DFT results

[transition-state theory on r²SCAN+rVV10] clean W(110), reaction Hf(NMe2)4 → C8H23HfN4* + H* (by C-H scission; Hf(NMe2)4 = tetrakis(dimethylamido)hafnium) at a full inhibitor layer of (dimethylamino)dimethyl(octyl)silane (bound by SiMe2(nOct)(NMe2) → SiC11H26N* + CH3*; 1.3 per nm²), 1.48 nm² supercell, gas pressure 10 Pa (remark: not checked against measurements; with estimated vibrations): E_a(from adsorbed state, 250 °C) in the Arrhenius rate law = 0.80 eV, log10 of the first-order pre-exponential factor for reaction of the adsorbed species in s⁻¹ at 250 °C = 8.5, log k (base 10, k in s⁻¹) for the surface reaction from the adsorbed state at 250 °C = 0.8, log10 of the reverse rate constant in s⁻¹ at 250 °C = 4.3, log10 γ (γ = reaction probability per collision) at 250 °C = -12.1
[transition-state theory on rev-vdW-DF2//r²SCAN+rVV10] GaN(0001) with every outermost Ga atom capped, 75% by OH and 25% by H₂O, reaction O-H* + HfCl4 → O-HfCl3* + HCl, 1.05 nm² supercell, gas pressure 10 Pa (remark: this method missed its lab check on sticking probabilities; a lower path may exist; includes a surface proton's move; other bonds change too; the polar slab has an unscreened field; the slab has a lower form): E_a(from adsorbed state, 250 °C) in the Arrhenius rate law = 0.28 eV, log k (base 10, k in s⁻¹) for the surface reaction from the adsorbed state at 250 °C = 9.7
[transition-state theory on optB88-vdW//r²SCAN+rVV10] clean TiN(100) surface, reaction [C6H6N]* + AlHMe2 → Me* + [C6H6N]AlHMe* (AlHMe2 = hydridodimethylaluminium) at a full inhibitor layer of aniline (bound by aniline → C6H6N* + ½ H2; 4.5 per nm²), less one molecule per cell,, 1.78 nm² supercell, gas pressure 10 Pa (remark: not checked against measurements; a lower path may exist; from a constrained structure, not a true saddle; its electronic state is in doubt; the top may be a constrained point on the way into the layer; the top of the way in, as none of the reaction's own was located; with estimated vibrations): E_a(from adsorbed state, 250 °C) in the Arrhenius rate law = 1.65 eV, log k (base 10, k in s⁻¹) for the surface reaction from the adsorbed state at 250 °C = 0.2, log10 of the gross forward rate per site in s⁻¹ at 250 °C, not corrected for the reverse reaction = 0.2
[transition-state theory on rev-vdW-DF2//r²SCAN+rVV10] HfO₂(-111) (monoclinic, hydroxylated, terminal OH 2.3/nm², bridging OH 2.3/nm²), reaction O-H* + MoCl5 → O-MoCl4* + HCl at a full inhibitor layer of (dimethylamino)trimethylsilane (bound by SiMe3(NMe2) + H* → SiC3H9* + C2H7N; 3.1 per nm²), less one molecule per cell,, 1.31 nm² supercell, gas pressure 10 Pa (remark: not checked against measurements; from a constrained structure, not a true saddle; the reference layer relaxed to a lower form; with estimated vibrations): E_a(from adsorbed state, 400 °C) in the Arrhenius rate law = 0.49 eV, log k (base 10, k in s⁻¹) for the surface reaction from the adsorbed state at 400 °C = 11.3, log10 γ (γ = reaction probability per collision) at 400 °C = -2.0
[transition-state theory on r²SCAN+rVV10] Si(100)-(2×1), with one OH and one H on each dimer, and every OH on the same side of the row, reaction O-H* + Ru(tmm)(CO)3 → O-Ru(CO)3(tmm·H)* (Ru(tmm)(CO)3 = tricarbonyl(trimethylenemethane)ruthenium), 1.18 nm² cell, gas at 10 Pa (remark: this method missed its lab check on sticking probabilities): E_a(from adsorbed state, 250 °C) in the Arrhenius rate law = 0.97 eV, log10 of the first-order pre-exponential factor for reaction of the adsorbed species in s⁻¹ at 250 °C = 12.2, log k (base 10, k in s⁻¹) for the surface reaction from the adsorbed state at 250 °C = 2.8, log10 of the reverse rate constant in s⁻¹ at 250 °C = 3.3, log10 of the gross forward rate per site in s⁻¹ at 250 °C, not corrected for the reverse reaction = -6.0
[transition-state theory on r²SCAN+rVV10] Ru(0001) slab carrying a complete H adlayer in the fcc hollows, reaction MoOCl4 → MoOCl3* + Cl*, 1.01 nm² supercell, gas pressure 10 Pa (remark: this method missed its lab check on sticking probabilities; another reaction may be faster; crowded by its periodic images; the adsorbed molecule is an ion; the saddle may be that of another motion): E_a(from adsorbed state, 250 °C) in the Arrhenius rate law = 0.55 eV, log10 of the first-order pre-exponential factor for reaction of the adsorbed species in s⁻¹ at 250 °C = 12.6, log k (base 10, k in s⁻¹) for the surface reaction from the adsorbed state at 250 °C = 7.3, log10 of the gross forward rate per site in s⁻¹ at 250 °C, not corrected for the reverse reaction = 3.7
[transition-state theory on HSE06-D3(BJ)//r²SCAN+rVV10] wurtzite CoO(0001) with 5.7 bridging OH per nm² (a model of cobalt's native oxide), reaction C2H5O* + H2 → EtOH + H* at a full inhibitor layer of ethanol (bound by EtOH + OH* → C2H5O* + H2O; 5.7 per nm²), 1.40 nm² cell, gas at 10 Pa (remark: r2SCAN+rVV10 missed its lab check on layers' densities and losses; includes a rearrangement of the surface; the reference surface relaxed to a lower form): E_a(from adsorbed state, 250 °C) in the Arrhenius rate law = 0.65 eV, log k (base 10, k in s⁻¹) for the surface reaction from the adsorbed state at 250 °C = 5.1
[transition-state theory on rev-vdW-DF2//r²SCAN+rVV10] amorphous SiO₂ with 4.1 OH per 100 Å² of surface, reaction [C7H5O2]* + HfCl4 → Cl* + [C7H5O2]HfCl3 at a full inhibitor layer of benzoic acid (bound by PhCOOH + OH* → C7H5O2* + H2O; 3.4 per nm²), 1.45 nm² supercell, gas pressure 10 Pa (remark: not checked against measurements; an unconfirmed saddle; one patch of a glass that a learned potential made; the slab has a lower form; with estimated vibrations): E_a(from adsorbed state, 250 °C) in the Arrhenius rate law = 1.24 eV, log k (base 10, k in s⁻¹) for the surface reaction from the adsorbed state at 250 °C = 1.2, log10 of the reverse rate constant in s⁻¹ at 250 °C = 5.8, log10 γ (γ = reaction probability per collision) at 250 °C = -9.3